DFT results

ordered Zr₀.₅Ti₀.₅Si₂ (Amm2) by r²SCAN -> EPC constant λ 0.170, electronic mean free path ℓ at room temperature 14.79 nm
La₂RhPd (Amm2) by r²SCAN -> EPC constant λ 0.512, electronic mean free path ℓ at room temperature 4.912 nm
TiNbSi₄ (F222) by r²SCAN -> EPC constant λ 0.197, electronic mean free path ℓ at room temperature 20.29 nm
Hf₃TaN₄ (Pmm2) by PBEsol -> EPC constant λ 0.419, electronic mean free path ℓ at room temperature 7.177 nm
ordered IrAl₀.₅Ga₀.₅ (Fm-3m) by r²SCAN -> EPC constant λ 0.168, electronic mean free path ℓ at room temperature 43.07 nm
La₂AgZn₃ (Cm) by r²SCAN -> EPC constant λ 1.048, electronic mean free path ℓ at room temperature 1.965 nm
VSiC2 (Pmn21) by r²SCAN -> EPC constant λ 0.656, electronic mean free path ℓ at room temperature 1.795 nm
NbMoPtAl₅ (Pmm2) by r²SCAN -> EPC constant λ 0.366, electronic mean free path ℓ at room temperature 5.559 nm